First-principles data

Within HISS, an atomically thin sheet of triclinic CuC₂NH₂Br [P-1] (1 monolayer) is found to have an electron affinity of 3.3 eV. A Vac_Zr⁰ center (15-fold site) in monoclinic Zr₃Pd₂Zn₇ [C2/m] (36-atom supercell) was studied in hybrid DFT (HSE06), where its density of states within about 0.4 eV of the Fermi level equals 0.563 states/eV per atom. A (110) slab of monoclinic Mg₃PdIn [C2/m] (film 8.3 angstroms in thickness) was studied in DFT (PBEsol), where its surface energy equals 0.9 J/m². Within DFT (r2SCAN), a Vac_Ni⁰ center in orthorhombic AgNiPtO₄ [Imma] (28-atom supercell) (remark: doubtful) is found to have a density of states within about 0.4 eV of the Fermi level of 0.388 states/eV per atom, a spin polarisation near the Fermi level of -28.54 %, a net spin moment of the cell of 3.874 μB and a largest spin moment on one atom of 1.078 μB. Within DFT (PBEsol), a slab cut parallel to the (11-20) plane of Ru₂Co₂NiAl₅ (thickness t ≈ 8 Å (ordered-cell indices), Cu substitution at the outermost Al sites) is found to have a mean distance to the nearest neighbour of 2.442 Å, a height between the outermost atoms of 6.354 Å and a distance from a replaced site to the nearest atom of the rest of the film of 2.452 Å. Mn substituting for Hf in cubic Hf3N4 [I-43d] (8.33% Mn) was studied in SCAN+rVV10 (remark: doubtful: the moment doesn't fit the electron count, so bands are partly filled on this k-mesh), where its net spin moment of the cell equals 3.825 μB and its largest spin moment on one atom equals 3.533 μB. A Vac_Rh⁰ center in rhombohedral Ag₂RhCl₆ [R-3] (36-atom supercell) was studied in HSE06+D3(BJ), where its density of states within about 0.4 eV of the Fermi level equals 0.409 states/eV per atom. Within DFT (LDA), orthorhombic WPd₂ [Immm] is found to have a density of states within about 0.2 eV of the Fermi level of 0.593 states/eV per atom and a mean Fermi velocity of 4.899 10⁵ m/s. Cs2SrCdAs2 [P-4m2] was studied in DFT (PBEsol), where its shear modulus (Hill average) equals 11.68 GPa, its Young's modulus (Hill average) equals 29.83 GPa, its elastic constant C11 equals 43.26 GPa, its elastic constant C12 equals 16.29 GPa, its elastic constant C13 equals 13.27 GPa and its elastic constant C33 equals 31.71 GPa. cubic Zr₃AuN [Pm-3m] was studied in PET-OMat-S (machine-learned potential), where its longitudinal speed of sound in a polycrystal equals 5.204 km/s, its transverse speed of sound in a polycrystal equals 2.695 km/s and its elastic Debye temperature equals 344.6 K. Within r2SCAN+D3(BJ), an As_Sb center (site 4 of 4) in monoclinic Sb₄Te₃ [C2/m] (substitution level 1/24) is found to have a lattice constant a of 7.428 Å, a lattice constant b of 4.290 Å, a mean distance from the doped site to its 6 nearest neighbours of 2.975 Å and a change in volume per atom of -0.586 %. The (110) surface of TiTaMoRh [F-43m] (4.4 Å film) was studied in DFT (PBEsol), where its work function equals 4.4 eV. Within DFT (r2SCAN), monoclinic Cd₄Sn₂Se₃S₅ [Pm] is found to have a hole mass (harmonic mean over directions) of 0.647 m_e and an energy of mixing from Cd2SnSe4 and Cd2SnS4 in the I-42m structure of 1.893 meV/atom. Within hybrid DFT (HSE06), a (110) slab of tetragonal Ni₄Zn [I4/m] (film 11.8 angstroms in thickness) is found to have a density of states within about 0.2 eV of the Fermi level of 0.279 states/eV per atom, a spin polarisation near the Fermi level of -5.96 % and a largest spin moment on one atom of 0.985 μB. Within DFT (PBEsol), a Sn_Al center (next to 2 Ni and 6 Ru) in rhombohedral Ru₆NiAl₇ [R-3] (substitution level 1/14) is found to have a substitution energy of 1.1 eV. cubic RhPt₃ [Pm-3m] was studied in DFT (r2SCAN), where its density of states within about 0.4 eV of the Fermi level equals 1.532 states/eV per atom. orthorhombic MoCl₃Br [Immm] was studied in r2SCAN+rVV10, where its density equals 3.872 g/cm³, its mean distance to the nearest neighbour equals 2.376 Å, its lattice constant a equals 6.632 Å, its lattice constant b equals 7.977 Å, its lattice constant c equals 9.151 Å and its mean distance from Mo to its 7 nearest neighbours equals 2.465 Å. A Vac_Nb⁰ center in tetragonal TaNb₂Si₂ [P4/mbm] (relative to the pure elements, supercell of 30 atoms) was studied in SevenNet-l3i5 (machine-learned potential), where its formation energy equals 2.5 eV. A Pb_Na center in tetragonal NaLiS [P4/nmm] (with 12.5% lead) was studied in r2SCAN+rVV10, where its net spin moment of the cell equals 1 μB and its largest spin moment on one atom equals 0.308 μB. Ta2Ni3PdAu2 [C222] was studied in DFT (r2SCAN), where its transverse speed of sound in a polycrystal equals 1.990 km/s and its elastic Debye temperature equals 275.3 K. Within r2SCAN+D4, tetragonal MgLaZnIn₂ [I-4m2] is found to have a density of states within about 0.4 eV of the Fermi level of 0.318 states/eV per atom. The (10-10) surface of Pd6Sn2Si [P-62m] (12.0 Å film) was studied in vdW-DF-cx (remark: doubtful: it includes the strain energy of another functional's geometry), where its surface energy equals 1.6 J/m². Within rVV10, an atomically thin sheet of monoclinic UB₂O₆ [C2] (3 layers thick) is found to have a cleavage energy of 0.4 J/m². monoclinic Cd₃Zn₂Te₅ [Cm] was studied in DFT (PBEsol), where its volume equals 31 Å³ per atom. Within SCAN, a Mg_Ca center in rhombohedral Ca₂Rh₃Pt [R-3m] (substitution level 1/8) is found to have a density of states within about 0.4 eV of the Fermi level of 0.762 states/eV per atom. Within hybrid DFT (HSE06), AlTaNbW5 [Pm] is found to have a computed band gap of 0.0 eV. Within r2SCAN+rVV10, a (010) slab of monoclinic Pb₄SnS₅ [C2/m] (film 8.3 angstroms in thickness) is found to have an ionization potential of 4.6 eV. orthorhombic ScTeSe [Cmcm] was studied in PET-OMAD-S (machine-learned potential), where its bulk modulus equals 47 GPa. A slab cut parallel to the (100) plane of MgSnN₂ (thickness ≈ 9 Å, indexed as {10-10} in the underlying hexagonal cell) was studied in hybrid DFT (HSE06), where its computed smallest direct gap equals 1.237 eV. A Vac_Te⁰ center (site 3 of 5) in trigonal Hg₂Zn₄SeTe₅ [P3m1] (relative to the pure elements, supercell of 36 atoms) was studied in DFT (r2SCAN) (remark: doubtful: the cell, or its vacuum, may be too small for this result), where its formation energy equals 1.9 eV. Within DFT (PBEsol), orthorhombic Y₅Ga₂Sn [Fmmm] (remark: doubtful: it relaxed to a cell whose proportions differ from the given one's by over 8%) is found to have a density of states within about 0.4 eV of the Fermi level of 1.071 states/eV per atom. Within vdW-DF3-opt2, monoclinic Al₅NAs₄ [Cm] (remark: doubtful: it includes the strain energy of another functional's geometry) is found to have a formation energy of -0.6 eV per atom.